Simulation summary

Q: What does ωB97M-V/SMD//B3LYP-D4 give for the first transition state (TS1) for breaking the Si-N bond of the Si3N4 model cluster Si(OH)$_2$F-NHSiH$_3$ with H$_2$PO$_4$⁻(aq) (3 further explicit waters, etchant at 1 mol/L, associative path; at this point: Si-O forms)?
A: The WBI(Si–N_leaving) is 0.78, the charge of the central Si in Knizia's intrinsic atomic orbital scheme is 1.90 e, the IAO-derived partial atomic charge on the N being displaced is -1.20 e and the Si-O Wiberg bond order (forming bond) is 0.20.

Task: estimate the DFT-r2SCAN result for an O atom (bonded to 1 In and 2 Ga; 3.47 Å from the defect) at interstitial H (charge -1; as a hydroxyl; nearest metals Ga at 2.5 Å, In at 2.7 Å, In at 2.9 Å, In at 2.9 Å and In at 3.0 Å) in amorphous In-Ga-Zn oxide (In:Ga:Zn = 3:2:1) (remark: not checked against measurements; a learned potential made the glass; it may ionize in a larger cell; metals trap two of the electrons, and in HSE06 such forms are almost never as stable as charge +1; includes a lasting rearrangement of the glass; without the cell's charged background, about 0.2 eV higher per unit of positive charge; with the core hole its sign may differ).
Answer: initial-state contribution to the O 1s binding energy shift from the average over O atoms in the defect-free film 0.12 eV and initial-state O 1s core-level binding energy shift relative to the same atom in the defect-free structure 0.03 eV

Q: What does RPBE//rev-vdW-DF2 give for the reaction Sc(Me-amd)Cp2* → Sc(CH3NC(CH3)NCH2)Cp2* + H* on Al/Sc-terminated Al3Sc(111) precovered with 6.9 H per nm² (2.03 nm² cell, Me-amd: N,N'-dimethylacetamidinate) (remark: the search may have missed a lower arrangement of the layer)?
A: The transition-state energy referenced to the vapour-phase reactant is 1.78 eV and the transition-state destabilisation relative to the clean surface, both energies referenced to the gas (positive = less stable) is 0.38 eV.

Q: What does LAK with a full core hole on r²SCAN geometries give for an O atom (neighbours Ga at 1.91 Å (which has 5 O), In at 2.14 Å (5 O), In at 2.16 Å (5 O)) in a-InGaO (In:Ga = 1:2) (melt-quench model no. 5, without defects, 1 eV smearing, energy calibration from the experimental ZnO peak position) (remark: such values missed their lab check; a learned potential made the glass)?
A: The oxygen K-edge photoabsorption onset (defined by σ reaching 0.25 Mb) is 531.56 eV, the spectral centroid E$_c$ of the oxygen K-edge absorption in the range 528 to 548 eV is 538.19 eV, the photon energy of the 1st of 2 absorption maxima at the oxygen K edge is 533.3 eV and the O K-edge NEXAFS peak energy (2nd peak out of 2) is 536.0 eV.

Task: estimate the r²SCAN-D4/SMD//B3LYP-D4 result for the aqueous cleavage of the Ge-Si bond of Ge(OH)-Si at a corner of a ten-atom cage cut from silicon and capped with H, as on a (111) face, with Si elsewhere (a cluster model of SiGe) by F⁻ (3 further explicit waters, etchant at 1 mol/L, direct path with no adduct) (remark: this method missed its lab check).
Answer: Gibbs free energy of association of the separated reactants into the reactant complex at 25 °C 20.2 kJ mol⁻¹, free energy of activation (ΔG‡) measured from the separate reactants for Ge-Si bond rupture accompanied by Ge-F bond formation and hydrogen transfer at 25 °C 130.1 kJ mol⁻¹ and relative Gibbs energy of the post-reaction complex (25 °C, separated reactants as zero) 38.4 kJ mol⁻¹

Q: What does r²SCAN+rVV10 give for a bilayer of GaSe-type GaInS2 (S-Ga-In-S from the bottom) on HfSe2 sliding from AbC AccA to AbC BaaB stacking (stacking listed bottom to top, anions in uppercase, layers strained to a common in-plane lattice constant) (remark: not checked against measurements; the shear stress is rough)?
A: The peak interlayer shear stress out of AbC AccA stacking is 350 MPa.

Q: What does rev-vdW-DF2 give for the band of the Zr-O stretch of O bonded to Mo and Zr (one mode per cell) at the reacting site after the step O-H* + MoO2Cl2 → O-MoO2Cl* + HCl on hydroxylated (001) face of monoclinic-phase ZrO$_2$ with bridge-bonded OH at an areal density of 7.5 nm⁻² (supercell cross-section 1.1 nm²) (remark: such values missed their lab check in r2SCAN+rVV10; the product may have lower forms; less sure, as it couples to atoms that were held)?
A: The harmonic vibrational wavenumber ν̃ is 398 cm^-1.

Q: What does rev-vdW-DF2 give for splitting of CHCHCH* into co-products C$_2$H$_2$* and CH* on the (111) face of platinum (remark: not checked against measurements)?
A: The reaction energy at infinite separation of the adsorbed species is -0.44 eV.

Q: What does optB88-vdW//rev-vdW-DF2 give for CH3OH adsorbed on Al-terminated Ni2Al3(10-11) (remark: the same calculation in rev-vdW-DF2 missed its lab check on binding energies)?
A: The harmonic free energy of adsorption at 10 Pa and 200 °C is 0.22 eV, the harmonic free energy of adsorption at 10 Pa and 300 °C is 0.46 eV and the harmonic free energy of adsorption at 10 Pa and 400 °C is 0.69 eV.

Q: What does HISS give for a Ga vacancy neighboring a substitutional Si impurity at the Ga site (VGa–SiGa) in monoclinic IGZO (space group P2/m, #10) (ordered cation arrangement, net magnetization 1 μB (q = -1), 0 μB (q = -2), local-minimum rather than ground-state structure for q = -1) (remark: one charge is never the lowest (negative U); such values missed their lab check)?
A: The vertical optical emission energy, conduction band to defect, charge -1 before capture is 0.72 eV, the vertical optical ionization energy, electron to the conduction band, initial charge state -2 is 3.30 eV, the vertical emission energy for radiative hole capture at charge state -2 is 0.75 eV and the vertical absorption energy for exciting a valence band electron to the defect at charge -1 is 3.33 eV.

Task: estimate the harmonic transition-state theory on RPBE//rev-vdW-DF2 result for the reaction SiH$_3$CH$_3$* → SiH$_2$CH$_3$* + H* on Ni/Si-terminated NiSi(111) with 1.9 dmap (1-dimethylamino-2-propoxide) per nm² preadsorbed (1.54 nm² cell, dmap: 1-dimethylamino-2-propoxide) (remark: the layer has a lower arrangement that the search missed; the saddle has no imaginary mode on a rigid slab; the barrier may be too low, as DFT didn't follow the whole path; any barrier to entering the layer is left out).
Answer: common logarithm of the reaction probability per surface collision from the gas phase at 300 °C, layer blocking not included -8.6

Q: What does r²SCAN with HSE06 band edges give for an Au interstitial (Au$_{i}$) in rhombohedral aluminium fluoride (at the chemical-potential limit giving the lowest formation energy, Δμ(Au) = 0 eV (elemental reference)) (remark: a lower state may be missing; not checked against measurements)?
A: The formation energy at the VBM for charge state +1 is -0.38 eV, the formation energy at the VBM for charge state 0 is 6.79 eV and the energy of defect formation with the Fermi level at the gap centre is 4.87 eV.